Simulation summary

rVV10 predicts that Ba2MnO2Cl2 (I4/mmm) (remark: not the ground state) has an average DOS within approximately ±0.2 eV of the Fermi level of 0.297 states/eV per atom, a spin polarization near the Fermi level of -75.06 %, a G_VRH of 25.54 GPa, a Hill Young's modulus E_H of 66.57 GPa, a c11 of 85.54 GPa and a c12 of 58.34 GPa.

r2SCAN meta-GGA predicts that Fe₃GaAl₂ (P4/mmm) (remark: doubtful: it relaxed to a cell whose proportions differ from the given one's by over 8%) has an average DOS within approximately ±0.2 eV of the Fermi level of 0.807 states/eV per atom, a spin polarization near the Fermi level of -53.23 % and a highest spin moment of any atom of 2.264 μB.